Computed values

Compound & System & Functional & Remark & gas insertion energy E$_{ins}$ (w.r.t. the free gas, negative for binding) [eV] & Zero-point energy (ZPE) contribution to the energy of solution [eV] \\
\hline
amorphous Si$_{44}$O$_{66}$ (SiOₓ, x = 1.5) & one H2O molecule, lowest-energy interstitial site of one cell, centre 2.77 Å from the nearest pristine host atom, shortest contact with the host H···O 1.92 Å & r²SCAN+rVV10 & not checked against measurements; the glass is a bond-switching model & -0.64 & 0.08 \\